First-principles data

With DFT (r2SCAN), we obtain for the (102) surface of LiAgCu2I4 in I-42m a surface energy of 0.13 J/m².

With DFT (r2SCAN), we obtain for Ag3Ge2P6Si3(110) surface in I-43m (remark: may be polar) a surface energy of 1.01 J/m².